compound	space group	functional	ε∞
AlIn2NaTe4	I222	r²SCAN	10.21